GGA-PBEsol run on Sc10BC (space group C2/m) (remark: doubtful: the cell and its end members may not have kept one structure) finished: energy of mixing from Sc5C and Sc5B in the R-3m structure = 11.80 meV/atom